According to LAK, Si3Ge2Sn in Imm2, No. 44 ((001) in-plane biaxial strain of -2.4%) has a calculated bandgap energy of 0.55 eV.

At the MACE-MPA-0 (machine-learned potential) level, PtIrW2 in Pmm2, No. 25 (ε_[010] = +1%, uniaxial) shows a mean atomic volume of 15.3 Å^3/atom.

According to PBEsol, GeSi3O8 in C2/m (+1% biaxial strain in the (001) plane) has a harmonic average of the effective mass of holes over crystal directions of 1.261 m_e, an E(ε) − E(0) of 2.634 meV atom⁻¹ and an average in-plane normal stress (+ tensile, − compressive) of 5.220 GPa.

At the PBEsol level, TiK3F7 in P4/mbm, No. 127 shows a ΔHf of -3.33 eV per atom.

At the PBE+D3(BJ) level, Al4Te2SeS in P3m1, No. 156 (at 0.5 GPa) (remark: without LO-TO splitting) shows a highest Γ-point phonon frequency of 460 1/cm.

At the r2SCAN level, InSc2Y3N6 in P2/m, No. 10 shows a CBM effective mass of 0.31 m_e.

At the WC level, Si3C5 in P-43m, No. 215 ((001) in-plane biaxial strain of -2.25%) shows an E(ε) − E(0) of 17.03 meV atom⁻¹ and an average in-plane normal stress (+ tensile, − compressive) of -12.71 GPa.

According to PBE+D3(BJ), CdPTe3 in C2/m, No. 12 (-2.25% uniaxial deformation along [100], cell otherwise fixed) (remark: doubtful: the gap is so narrow that the bands may be inverted) has a CBM effective mass of 0.31 m_e.

According to PBE, NbTiCN in P4/mmm, No. 123 has an electronic DOS in a window of about ±0.2 eV centered on the Fermi energy of 0.392 states/eV per atom and an average band velocity magnitude at EF of 7.042 10⁵ m/s.

According to r2SCAN, NiHfSi4 in R-3m, No. 166 has an electronic DOS in a window of about ±0.2 eV centered on the Fermi energy of 0.298 states/eV per atom.

According to PBE, InScYN3 in P3m1, No. 156 ((0001) in-plane biaxial strain of +3%) has a calculated bandgap energy of 1.25 eV.

At the LDA level, AlBN2 in Pmn2_1, No. 31 shows a mean atomic volume of 7.8 Å^3/atom.

At the GFN1-xTB (tight binding) level, Ga5P2As2Sb in Imm2, No. 44 shows a K0 of 61 GPa.

At the PBEsol level, ZnCdMgO3 in P3m1, No. 156 ((11-20) in-plane biaxial strain of -1%) (remark: doubtful) shows a harmonic average of the effective mass of holes over crystal directions of 1.074 m_e.

At the PBE level, Fe5Sc in P6/mmm, No. 191 (at 2 GPa) shows a cell parameter a of 4.805 angstrom, a c of 3.933 angstrom, a density ρ of 6.845 g cm⁻³, an average nearest-neighbor distance of 2.466 angstrom, a shortest bond length from Fe to its first coordination sphere of 2.403 angstrom and a largest Fe–ligand distance in the first coordination shell of 2.406 angstrom.

As measured, unstrained Cu2O (Pn-3m) has a = 4.27 Å. As measured, unstrained Cu2O (cubic, Pn-3m) has a density of 6 g/cm³. At the PBEsol level, cuprite (cuprous oxide) (ε_[111] = -1.5%, uniaxial) shows a cell parameter a of 4.248 angstrom, a density ρ of 6.200 g cm⁻³, an average nearest-neighbor distance of 1.839 angstrom, a shortest bond length from Cu to its first coordination sphere of 1.839 angstrom, a largest Cu–ligand distance in the first coordination shell of 1.840 angstrom and an average lateral strain of 0.724 %.